DFT results

formula, space group, theory, calculated band gap [eV]
triclinic Ba8Sr7MoO32, "P1, no. 1", hybrid DFT (HSE06), 1.91